Simulation summary

[SCAN] Br1 Ge2 P1, two-dimensional crystal, uniaxial strain of -1.2% parallel to the shortest primitive vector: E_vac − E_CBM = 4.37 eV